FeRhPd6 [#123] | r²SCAN | Fe–Pd nearest-neighbor distance: 2.72 Å | dNN(Pd–Pd): 2.72 Å | Rh–Pd nearest-neighbor distance: 2.74 Å
Rh5IrS8 [#216] | r²SCAN | E_form: -0.51 eV/atom
CsGd2CuTeS3 [#63] | r2SCAN+rVV10 | net magnetization: 0.00 Bohr magnetons per atom
Sc4Au3Zn [#166] | r²SCAN | reflectivity at 450 nm: 34 % | reflectivity at 550 nm: 37 % | reflectivity at 633 nm: 43 % | reflectivity at 650 nm: 45 %
La6RhGe2S14 [#1] | r2SCAN shifted to the HSE06 gap | n(0): 2.56 | electronic dielectric constant: 6.54 | real part of the complex refractive index at 589 nm: 2.75 | long-wavelength refractive-index anisotropy: 0.046 | Δn(589 nm): 0.108 | E_onset (direct absorption, α = 1/μm): 2.37 eV
BaCu4Sn2 [#140] | r²SCAN | cell volume per atom: 19.4 A^3/atom
CsNaZn2P2 [P-3m1] | r²SCAN | cell volume per atom: 23.9 A^3/atom
Pd6SnTe [#123] | r²SCAN | Pd 4d PDOS per atom integrated over occupied states: 9.4 | EF-referenced center of mass of the occupied Pd 4d partial DOS: -2.85 eV | Sn 5s PDOS per atom integrated over occupied states: 1.4 | EF-referenced center of mass of the occupied Sn 5s partial DOS: -7.97 eV | Sn 5p PDOS per atom integrated over occupied states: 2.4 | EF-referenced center of mass of the occupied Sn 5p partial DOS: -4.50 eV
ScHf2Ir9 [P4/mmm] | r²SCAN | average Bader volume per Sc atom: 8.7 Å3 | average Bader volume per Hf atom: 10.8 Å3 | average Bader volume per Ir atom: 16.9 Å3
SrCu3Zn2 [Cmcm] | r²SCAN | Cu 3d PDOS per atom integrated over occupied states: 9.8 | EF-referenced center of mass of the occupied Cu 3d partial DOS: -3.07 eV | Zn 3d PDOS per atom integrated over occupied states: 10 | EF-referenced center of mass of the occupied Zn 3d partial DOS: -7.51 eV
Cs4B2S5 [Cm] | r2SCAN+rVV10 | cell volume per atom: 33.6 A^3/atom
TiCoIr6 [P4/mmm] | r²SCAN | Ti 3d contribution to N(EF) in states per eV per Ti atom: 0.43 | Co 3d contribution to N(EF) in states per eV per Co atom: 1.17 | Ir 5d contribution to N(EF) in states per eV per Ir atom: 0.67